We ran HSE06 on Rh1 Si1 Ta1 (Pnma) and found that its D(E) averaged from about 0.4 eV below to about 0.4 eV above E_F is 0.188 states/eV per atom.
We ran PBEsol on Ti substituting for V (site 1 of 3) in V3RuRh4 (Amm2) (1 in 12) and found that its D(E) averaged from about 0.4 eV below to about 0.4 eV above E_F is 1.011 states/eV per atom, its spin polarization around the Fermi energy is -0.21 %, its net spin magnetisation per cell is 0.880 Bohr magnetons and its largest on-site spin moment is 0.231 Bohr magnetons.
We ran r2SCAN on Ni at the Cu position (next to 4 Cu, 2 Ge and 6 Zn) in Cu6 Ge1 Zn5 (P2/m) (substituted fraction x = 1/12) and found that its D(E) averaged from about 0.4 eV below to about 0.4 eV above E_F is 0.239 states/eV per atom.
When Mg at the Sc position in As1 Sc1 (P63/mmc) (substituted fraction x = 1/16) is calculated with PBEsol, the D(E) averaged from about 0.4 eV below to about 0.4 eV above E_F is 0.190 states/eV per atom.
When Hf at the Zr position in Cu1 Pd9 Zr2 (P4/mmm) (substituted fraction x = 1/4) is calculated with r2SCAN+D3(BJ)-ATM, the D(E) averaged from about 0.4 eV below to about 0.4 eV above E_F is 0.585 states/eV per atom.
We ran TM on Bi at the vanadium position in A15 V3Pt (Pm-3n) (substituted fraction x = 1/24) and found that its D(E) averaged from about 0.4 eV below to about 0.4 eV above E_F is 1.139 states/eV per atom.
When In substituting for Al (site 2 of 3) in MoAl5 (P6322) (1 in 30) is calculated with HISS, the D(E) averaged from about 0.4 eV below to about 0.4 eV above E_F is 0.145 states/eV per atom.
When As at the Sb position in Bi1 La1 Sb1 Y1 (R3m) (substituted fraction x = 1/7) is calculated with PBEsol, the D(E) averaged from about 0.4 eV below to about 0.4 eV above E_F is 0.204 states/eV per atom.